First-principles data

- Ga(NMe2)3 adsorbed on bare β-Ga2O3(010), coverage 0.73 per nm², reacted: split into GaC4H12N2 (on Ga and O) and C2H6N (on Ga), 1 Ga-N bond opened: rev-vdW-DF2//r2SCAN+rVV10 (remark: not checked against measurements; counts from the monomer, though the vapour can be largely dimers; the surface is metastable, as it has a lower form; other products may be lower) reactive chemisorption energy, gas-phase reference (negative = exothermic) -4.46 eV